Calculations on AuZr₃S (Cmcm) (temperature: 300, mass of: S, mass: 91.0) with Boltzmann equation in r2SCAN, with S's mass set to 91 yield a mean fractional linewidth ⟨Γ/ω⟩ at T = 300 K from the phonon BTE (r2SCAN, one element assigned a different mass) of 2.04 %, an off-diagonal share of the phonon thermal conductivity at 300 K from r2SCAN Boltzmann transport with one atomic species assigned a different mass of 5.34 %, a four-phonon contribution to the total scattering rate of heat-carrying phonons at 300 K with one element's mass modified (BTE, r2SCAN) of 5.9 % and a κ-weighted median phonon MFP at 300 K with mass substitution on one element (Boltzmann transport, r2SCAN meta-GGA) of 12.2 nm. Calculations on RbMgCO₃F (P6̄2m) (temperature: 300, mass of: Rb, mass: 23.0) with Boltzmann equation in r2SCAN, with Rb's mass set to 23 yield a mean fractional linewidth ⟨Γ/ω⟩ at T = 300 K from the phonon BTE (r2SCAN, one element assigned a different mass) of 28.92 %. Calculations on InHgAsSe (R3m) (temperature: 300, grain: 20, mass of: Hg, mass: 112.4) with Boltzmann equation in r2SCAN+rVV10, with Hg's mass set to 112.4 yield a mean fractional linewidth ⟨Γ/ω⟩ at T = 300 K from the phonon BTE (r2SCAN, one element assigned a different mass) of 5.70 %, an off-diagonal share of the phonon thermal conductivity at 300 K from r2SCAN Boltzmann transport with one atomic species assigned a different mass of 4.87 %, a four-phonon contribution to the total scattering rate of heat-carrying phonons at 300 K with one element's mass modified (BTE, r2SCAN) of 42.5 % and a κ-weighted median phonon MFP at 300 K with mass substitution on one element (Boltzmann transport, r2SCAN meta-GGA) of 12.9 nm. With Boltzmann equation in r2SCAN, with S's mass set to 128, we obtain for Sc₂SiS (R3̄m) (temperature: 300, grain: 20, mass of: S, mass: 128.0) a mean fractional linewidth ⟨Γ/ω⟩ at T = 300 K from the phonon BTE (r2SCAN, one element assigned a different mass) of 0.83 %, an off-diagonal share of the phonon thermal conductivity at 300 K from r2SCAN Boltzmann transport with one atomic species assigned a different mass of 1.03 %, a four-phonon contribution to the total scattering rate of heat-carrying phonons at 300 K with one element's mass modified (BTE, r2SCAN) of 6.6 % and a κ-weighted median phonon MFP at 300 K with mass substitution on one element (Boltzmann transport, r2SCAN meta-GGA) of 24.7 nm. Calculations on GdBiTe (P4/nmm) (temperature: 300, grain: 50, mass of: Bi, mass: 52.2) with Boltzmann equation in r2SCAN, with Bi's mass set to 52.2 yield a mean fractional linewidth ⟨Γ/ω⟩ at T = 300 K from the phonon BTE (r2SCAN, one element assigned a different mass) of 1.35 %, an off-diagonal share of the phonon thermal conductivity at 300 K from r2SCAN Boltzmann transport with one atomic species assigned a different mass of 3.11 %, a four-phonon contribution to the total scattering rate of heat-carrying phonons at 300 K with one element's mass modified (BTE, r2SCAN) of 12.2 % and a κ-weighted median phonon MFP at 300 K with mass substitution on one element (Boltzmann transport, r2SCAN meta-GGA) of 14.3 nm. With Boltzmann equation in r2SCAN, with Mg's mass set to 65.4, we obtain for MgBi₄O₉ (P2/c) (temperature: 300, mass of: Mg, mass: 65.4) a mean fractional linewidth ⟨Γ/ω⟩ at T = 300 K from the phonon BTE (r2SCAN, one element assigned a different mass) of 10.42 %. Calculations on ZnHg₂Se₂S (Cmc2₁) (temperature: 300, mass of: Hg, mass: 112.4) with Boltzmann equation in r2SCAN+rVV10, with Hg's mass set to 112.4 yield a mean fractional linewidth ⟨Γ/ω⟩ at T = 300 K from the phonon BTE (r2SCAN, one element assigned a different mass) of 8.40 %. Calculations on InSc₂O (Cmcm) (temperature: 300, grain: 20, mass of: In, mass: 37.7) with Boltzmann equation in r2SCAN, with In's mass set to 37.7 yield a mean fractional linewidth ⟨Γ/ω⟩ at T = 300 K from the phonon BTE (r2SCAN, one element assigned a different mass) of 0.85 %, an off-diagonal share of the phonon thermal conductivity at 300 K from r2SCAN Boltzmann transport with one atomic species assigned a different mass of 1.35 %, a four-phonon contribution to the total scattering rate of heat-carrying phonons at 300 K with one element's mass modified (BTE, r2SCAN) of 12.8 % and a κ-weighted median phonon MFP at 300 K with mass substitution on one element (Boltzmann transport, r2SCAN meta-GGA) of 25.8 nm. With Boltzmann equation in r2SCAN, with Y's mass set to 18, we obtain for GaY₃Te₂ (C2/m) (temperature: 300, grain: 20, mass of: Y, mass: 18.0) a mean fractional linewidth ⟨Γ/ω⟩ at T = 300 K from the phonon BTE (r2SCAN, one element assigned a different mass) of 0.61 %, an off-diagonal share of the phonon thermal conductivity at 300 K from r2SCAN Boltzmann transport with one atomic species assigned a different mass of 1.37 %, a four-phonon contribution to the total scattering rate of heat-carrying phonons at 300 K with one element's mass modified (BTE, r2SCAN) of 11.8 % and a κ-weighted median phonon MFP at 300 K with mass substitution on one element (Boltzmann transport, r2SCAN meta-GGA) of 68.9 nm. With Boltzmann equation in r2SCAN, with Hg's mass set to 112.4, we obtain for InHg₂AgTe₄ (I4̄2m) (temperature: 300, mass of: Hg, mass: 112.4) a mean fractional linewidth ⟨Γ/ω⟩ at T = 300 K from the phonon BTE (r2SCAN, one element assigned a different mass) of 6.90 %, an off-diagonal share of the phonon thermal conductivity at 300 K from r2SCAN Boltzmann transport with one atomic species assigned a different mass of 10.00 %, a four-phonon contribution to the total scattering rate of heat-carrying phonons at 300 K with one element's mass modified (BTE, r2SCAN) of 37.0 % and a κ-weighted median phonon MFP at 300 K with mass substitution on one element (Boltzmann transport, r2SCAN meta-GGA) of 54.5 nm. With Boltzmann equation in r2SCAN+rVV10, with Ga's mass set to 114.8, we obtain for Sn₂GaSb (I4̄2d) (temperature: 300, mass of: Ga, mass: 114.8) a mean fractional linewidth ⟨Γ/ω⟩ at T = 300 K from the phonon BTE (r2SCAN, one element assigned a different mass) of 0.92 %, an off-diagonal share of the phonon thermal conductivity at 300 K from r2SCAN Boltzmann transport with one atomic species assigned a different mass of 1.28 %, a four-phonon contribution to the total scattering rate of heat-carrying phonons at 300 K with one element's mass modified (BTE, r2SCAN) of 15.4 % and a κ-weighted median phonon MFP at 300 K with mass substitution on one element (Boltzmann transport, r2SCAN meta-GGA) of 267.0 nm. Calculations on PtHf₆C₄ (Cmcm) (temperature: 300, mass of: C, mass: 48.0) with Boltzmann equation in r2SCAN, with C's mass set to 48 yield a mean fractional linewidth ⟨Γ/ω⟩ at T = 300 K from the phonon BTE (r2SCAN, one element assigned a different mass) of 0.50 %, an off-diagonal share of the phonon thermal conductivity at 300 K from r2SCAN Boltzmann transport with one atomic species assigned a different mass of 2.00 %, a four-phonon contribution to the total scattering rate of heat-carrying phonons at 300 K with one element's mass modified (BTE, r2SCAN) of 2.0 % and a κ-weighted median phonon MFP at 300 K with mass substitution on one element (Boltzmann transport, r2SCAN meta-GGA) of 66.0 nm. Calculations on MgMnTe2 (P-4m2) (temperature: 300, mass of: Mn, mass: 127.6) with Boltzmann equation in r2SCAN, with Mn's mass set to 127.6 yield a mean fractional linewidth ⟨Γ/ω⟩ at T = 300 K from the phonon BTE (r2SCAN, one element assigned a different mass) of 1.08 %, an off-diagonal share of the phonon thermal conductivity at 300 K from r2SCAN Boltzmann transport with one atomic species assigned a different mass of 0.66 %, a four-phonon contribution to the total scattering rate of heat-carrying phonons at 300 K with one element's mass modified (BTE, r2SCAN) of 20.2 % and a κ-weighted median phonon MFP at 300 K with mass substitution on one element (Boltzmann transport, r2SCAN meta-GGA) of 145.0 nm. With Boltzmann equation in r2SCAN, with Y's mass set to 227, we obtain for Y6IrO12 (R-3) (temperature: 300, mass of: Y, mass: 227.0) a mean fractional linewidth ⟨Γ/ω⟩ at T = 300 K from the phonon BTE (r2SCAN, one element assigned a different mass) of 2.02 %, an off-diagonal share of the phonon thermal conductivity at 300 K from r2SCAN Boltzmann transport with one atomic species assigned a different mass of 7.78 %, a four-phonon contribution to the total scattering rate of heat-carrying phonons at 300 K with one element's mass modified (BTE, r2SCAN) of 8.1 % and a κ-weighted median phonon MFP at 300 K with mass substitution on one element (Boltzmann transport, r2SCAN meta-GGA) of 69.9 nm. With Boltzmann equation in r2SCAN, with O's mass set to 48, we obtain for RhPdO₂ delafossite (temperature: 300, mass of: O, mass: 48.0) a mean fractional linewidth ⟨Γ/ω⟩ at T = 300 K from the phonon BTE (r2SCAN, one element assigned a different mass) of 0.46 %, an off-diagonal share of the phonon thermal conductivity at 300 K from r2SCAN Boltzmann transport with one atomic species assigned a different mass of 0.16 %, a four-phonon contribution to the total scattering rate of heat-carrying phonons at 300 K with one element's mass modified (BTE, r2SCAN) of 12.6 % and a κ-weighted median phonon MFP at 300 K with mass substitution on one element (Boltzmann transport, r2SCAN meta-GGA) of 89.9 nm. With Boltzmann equation in r2SCAN, with Hg's mass set to 112.4, we obtain for WHgN₂ (P6₃/mmc) (temperature: 300, grain: 50, mass of: Hg, mass: 112.4) a mean fractional linewidth ⟨Γ/ω⟩ at T = 300 K from the phonon BTE (r2SCAN, one element assigned a different mass) of 0.40 %, an off-diagonal share of the phonon thermal conductivity at 300 K from r2SCAN Boltzmann transport with one atomic species assigned a different mass of 0.25 %, a four-phonon contribution to the total scattering rate of heat-carrying phonons at 300 K with one element's mass modified (BTE, r2SCAN) of 11.7 % and a κ-weighted median phonon MFP at 300 K with mass substitution on one element (Boltzmann transport, r2SCAN meta-GGA) of 125.7 nm.